Pb2ZrTiO6 in P4mm, neutral lithium at an interstitial site, 30 atoms per supercell, pure elements as reference; MACE-MPA-0+D3(BJ) (machine-learned potential); ΔEf -0.50 eV
FePd3Cu in Cmcm, (001) face, film 5.8 angstroms in thickness; LDA; total magnetic moment per atom 0.85 Bohr magnetons per atom